When KAgCl₂ (potassium dichloroargentate) (P3̄m1, No. 164) is calculated with PET-OMat-S (machine-learned potential), the formation energy per atom is -1.29 eV per atom.
We ran SevenNet-l3i5+D3(BJ) (machine-learned potential) on ordered InP₀.₅As₀.₅ (P4̄m2, No. 115) (under +6.75% shear between [001] and [100]) (remark: without LO-TO splitting) and found that its highest optical phonon frequency at Γ is 322 cm⁻¹.
When BaAgBi (P6₃/mmc, No. 194) (pressurized to 1.5 GPa) is calculated with r²SCAN (remark: without LO-TO splitting), the highest optical phonon frequency at Γ is 130 cm⁻¹.
We ran PET-MAD-S 1.6 (machine-learned potential) on TiMoN (I4̄m2, No. 119) (+1% [001] uniaxial strain) and found that its average volume per atom is 12.0 A^3/atom.